Simulation summary

## amorphous InGaZnO4 quenched at 3 K/ps, O atom (bonded to 2 Ga and 1 Zn; 3.37 Å from the defect) at an O vacancy holding one H (charge +1; as H on metal; the missing O was bonded to 1 Ga and 3 Zn; nearest metals Ga at 1.8 Å, Zn at 1.9 Å, Zn at 2.9 Å, Zn at 3.1 Å and Ga at 3.3 Å)
r2SCAN results
remark: not checked against measurements; a learned potential made the glass; includes a lasting rearrangement of the glass; without the cell's charged background, about 0.2 eV higher per unit of positive charge; with the core hole its sign may differ
initial-state O 1s binding-energy shift (relative to its element's mean in the defect-free film): 0.68 eV
initial-state O 1s binding-energy shift (relative to the same atom without the defect): 0.19 eV